- Cu2MgSiSe4(101) surface (I-4): r2SCAN+rVV10 surface energy 0.58 J/m²
- Cu2InAlSeS3 (P1), neutral Cu vacancy, Cu-rich: r2SCAN formation energy 0.56 eV
- Ca2MnGe2O7 (P-421m): HSE06 net magnetic moment 0.00 μB per atom
- LaPdTl (P-62m): r2SCAN density 10.12 g/cm³, energy above competing phases -33 meV/atom, cohesive energy 4.12 eV/atom, states at Fermi level 0.71 per eV per atom
- InGaN2 (Pmc21): HSE06 least vertical distance from the electrons' band to the next, near its edge, in HSE06, up to 5 eV 2.85 eV
- Co28Al (I-43m), interstitial Ne: r2SCAN binding energy of one added Ne atom -7.44 eV, volume that one added Ne atom takes up 17.1 Å³, change of the cell's net moment with one Ne atom added 0.37 μB
- TcCo5In2 (I4/mmm): r2SCAN shear modulus 75 GPa, Young's modulus 194 GPa
- Cs12Pb11GeBr24Cl12 (Cm): HSEsol formation energy -1.45 eV per atom